Simulation summary

Formula, Space group, System, Theory, Surface energy per unit area [J/m2]
AgSrGe, "P-6m2, #187", (11-22)-oriented surface, r2SCAN, 0.64
AlGa2N3, "Cmc21, #36", (100)-oriented surface, r2SCAN+rVV10, 2.21